According to rev-vdW-DF2, NiSe6F2 (C2/m) has an electron effective mass of 1.04 m0.
At the N12-SX level, the (0 1 0) Ir2S3 surface (Pbcn) (film thickness 12.0 Å) shows an E_vac − E_CBM of 4.93 eV.
According to optB88-vdW, Sn2Ag3Cu3 (Pmm2) has a mean density of states in a window of roughly ±0.4 eV centred on EF of 0.263 states/eV per atom.
According to HISS, Zn2SrF6 (P-31m) has a calculated band gap of 8.20 eV.
According to DFT-HSE06, neutral Yb on the Zn site (Yb_Zn) (site 1 of 3) in Zn11Yb (I41/amd) (simulation box of 24 atoms) has a mean density of states in a window of roughly ±0.4 eV centred on EF of 0.177 states/eV per atom.
According to SevenNet-0 (machine-learned potential), Rh2PdSi2 (P4/mbm) (remark: without LO-TO splitting) has a highest-frequency Γ mode without LO–TO splitting of 360 cm⁻¹.
At the MS-B86bl level, NiMnP (P4/nmm) shows a net spin moment of 1.19 μB/atom.
At the DFT-HSE06 level, Zn substituting for Si in Cu3Si (C2/m) (1 in 8) shows a mean density of states in a window of roughly ±0.4 eV centred on EF of 0.236 states/eV per atom.
According to DFT-HSE06, AuPd (C2/m) (remark: doubtful: the average over energy may be far from the value at the Fermi level itself, and can even change the other way) has a mean density of states in a window of roughly ±0.4 eV centred on EF of 0.465 states/eV per atom.
According to PBE0-1/3, a Ce-for-La substitution (Ce_La) in monoclinic TaLaO4 (site fraction 1/4) (remark: doubtful) has a calculated largest gap near EF of 4.226 eV.
According to BEEF-vdW, a neutral missing Zn atom (v_Zn) in ZnGdAsO (P4/nmm) (32-site supercell, all Δμ = 0 relative to the elemental phases) (remark: doubtful: it includes the strain energy of another functional's geometry) has a formation enthalpy of 0.76 eV.
According to rev-vdW-DF2, the (100) surface of BaGa3Al (I4mm) (6.8 Å film) has a calculated band gap of 0.00 eV.
According to DFT-PBEsol, a neutral N vacancy (4-fold site) in SrHf2N3 (Immm) (30-atom cell) has a mean density of states in a window of roughly ±0.4 eV centred on EF of 0.300 states/eV per atom.
At the optB88-vdW level, Ni2SeS3 (P-3m1) shows a mean density of states in a window of roughly ±0.4 eV centred on EF of 0.436 states/eV per atom.
At the DFT-HSE06 level, the (11-20) surface of MgCd4Se2Te3 (R3m) (4.5 Å film) shows a calculated Eg^dir of 2.877 eV.
According to DFT-HSE06, neutral Se on the S site (Se_S) (site 3 of 3) in Cd6Mg2S3Se5 (Cm) (32-site supercell, all Δμ = 0 relative to the elemental phases) (remark: doubtful: it includes the strain energy of another functional's geometry) has a formation enthalpy of 0.07 eV.